{"compound": "Cs3Cu4Hg(SO4)8", "space_group": "P1", "method": "r2SCAN+U", "remark": "the magnetic order is undecided", "max. atomic moment [Bohr magnetons]": 0.99, "lowest energy among non-FM spin configurations, referenced to FM [meV per magnetic atom]": 0.0}
{"compound": "KCo4Sb12", "space_group": "Im-3", "method": "r2SCAN+rVV10", "max. atomic moment [Bohr magnetons]": 0.34, "net magnetization [T]": 0.03, "modulus of the electron spin polarization P(EF) [%]": 100, "lowest energy among non-FM spin configurations, referenced to FM [meV per magnetic atom]": 13}